{"formula": "Re₃HfS₆Te₂", "sg": "#156", "xc": "rVV10", "bulk elastic modulus [GPa]": 42}
{"formula": "ScSb₂SeS₃Br", "sg": "#8", "xc": "GGA-PBEsol", "bulk elastic modulus [GPa]": 31}
{"formula": "NbMoSi", "sg": "Fmmm", "xc": "PET-OMAD-S (machine-learned potential)", "bulk elastic modulus [GPa]": 196}
{"formula": "Al₂InAsPSb", "sg": "#5", "xc": "N12", "bulk elastic modulus [GPa]": 66}